When a Cl atom (in ClMoO2; bonded to Mo, and to Ga of the surface) of the adsorbed product of the step MoO2Cl2 → MoO2Cl* + Cl* on bare β-Ga2O3(010) (coverage 0.73 per nm²) is calculated with r2SCAN on r2SCAN+rVV10 geometries (remark: the surface is metastable, as it has a lower form; the product may have lower forms), the ground-state q_Bader(Cl) is -0.56 e, the final-state partial charge on Cl from Bader analysis, including the charge of the core hole is 0.08 e and the increase in the adsorbate's Bader electron population with the core hole (an overestimate of the charge transfer) is 0.34.
When a surface Si atom (bonded to 4 Ni and Si, and to C of the adsorbate; 0.1 Å above the adsorbate-free surface's top heavy atom) beside reacted acetic acid (split into C2H3O (on Ni and Si) and OH (on Si)) on bare NiSi(010), in the setting Pnma, whose b is the shortest axis (coverage 0.89 per nm²) is calculated with PBEsol ΔSCF on r2SCAN+rVV10 geometries (remark: its lab check passed, but had no case like this; the thin slab distorts; the surface is metastable, as it has a lower form; other products may be lower), the Si 2p3/2 XPS peak position on a Fermi-referenced binding-energy scale calibrated with one measured line is 99.19 eV and the XPS chemical shift of Si 2p3/2 from the substrate component is -0.58 eV.
When the reaction O-H* + SiH3(nBu) → O-SiH2(nBu)* + H2 (SiH3(nBu) = butylsilane) on amorphous SiO2 with 4.1 OH per 100 Å² of surface (surface cell area 1.45 nm², p = 10 Pa) is calculated with transition-state theory on ωB97M-V//r2SCAN+rVV10 (remark: not checked against measurements; one patch of a glass that a learned potential made; the slab has a lower form), the log10[k_des(product) (s⁻¹)] at 250 °C is 12.3.
When 2-dimethylaminoethanol adsorbed on bare Cu(111) (adsorbed as the whole molecule, 1.14 per square nanometre) is calculated with r2SCAN+rVV10, the shortest N-Cu bond length between adsorbate and surface is 2.22 angstrom, the largest C-N bond length change, adsorbed minus free molecule is 0.023 angstrom and the largest C-H bond length change, adsorbed minus free molecule is 0.015 angstrom.